Computed values

1. GeSi₃C₃Sn (space group P3m1), Al_Ge defect, 1 in 4: SCAN (remark: doubtful: it includes the strain energy of another functional's geometry) substitution energy 0.0 eV
2. Zr₆CN₃ (space group R3), O_N defect (site 3 of 3), 1 in 12: r²SCAN substitution energy -2.1 eV
3. Mg₂Zn₂SiGeS₈ (space group C2/m), In_Zn defect, 1 in 4: PET-MAD-S 1.6 (machine-learned potential) substitution energy -0.1 eV
4. Sc₄Ir₇Si₆ (space group Im3̄m), Hf_Sc defect, 1 in 8: GGA-PBEsol substitution energy 0.1 eV